According to r²SCAN, hexagonal WC (P-6m2, #187) (isostructural with WC, tensile axis [0001], superposed isotropic pressure held at 4 GPa, remaining stresses relaxed, stress and strain with respect to the hydrostatically compressed crystal) has a separation of the tungsten–carbon neighbours most extended by the load at 0% applied tensile strain of 2.192 Å, a separation of the tungsten–carbon neighbours most extended by the load at 1% applied tensile strain of 2.199 Å, a separation of the tungsten–carbon neighbours most extended by the load at 2.5% applied tensile strain of 2.210 Å, a separation of the tungsten–carbon neighbours most extended by the load at 5% applied tensile strain of 2.228 Å, a separation of the tungsten–carbon neighbours most extended by the load at 7.5% applied tensile strain of 2.247 Å and a separation of the tungsten–carbon neighbours most extended by the load at 10% applied tensile strain of 2.267 Å.